Calculated properties

TM gives HfPt2Si2 (space group I4/mmm) a density of states within about 0.2 eV of the Fermi energy of 0.579 states/eV per atom.

MS2 predicts that SnCoFeCr (space group F4̄3m) (remark: doubtful: the cells may be in different spin or electronic states, so their differences needn't come from the stated change) has a density of states within about 0.2 eV of the Fermi energy of 1.099 states/eV per atom, a mean carrier speed at the Fermi energy of 2.642 10⁵ m/s, a spin polarization ratio near the Fermi energy of -36.09 % and a largest on-site spin moment of 3.060 μ_B.

HISS predicts that Zn₂Rh₂CaB (space group P4/mmm) has a density of states within about 0.2 eV of the Fermi energy of 0.254 states/eV per atom, an arithmetic mean of the Voigt and Reuss shear moduli of 72.82 GPa, a Young's modulus (Voigt–Reuss–Hill average) of 182.3 GPa, an elastic constant C11 of 309.9 GPa, an elastic constant C12 of 72.49 GPa and an elastic constant C13 of 47.86 GPa.

rev-vdW-DF2 gives Zr₂N₂Te (space group P6₃/mmc) (-2% (0001) biaxial strain) a density of states within about 0.2 eV of the Fermi energy of 0.122 states/eV per atom.